Simulation summary

With vdW-DF-C09, we obtain for PdGeS4 [#10] (under 4 GPa pressure) (remark: without LO-TO splitting) a highest-frequency Γ mode without LO–TO splitting of 357 cm⁻¹.
Calculations on Au3Sn2In [#187] with GGA-PBEsol yield a DOS within ~0.2 eV of E_F of 0.319 states/eV per atom, an intraband plasma frequency ω_p (isotropic average) of 6.129 eV, an in-plane Drude plasma frequency of 6.493 eV, a Drude plasma energy ħω_p along the c axis of 5.325 eV, a ρ_0λ averaged over transport directions of 13.30 10⁻¹⁶ Ω m² and a bulk resistivity × MFP, basal plane of 12.09 10⁻¹⁶ Ω m².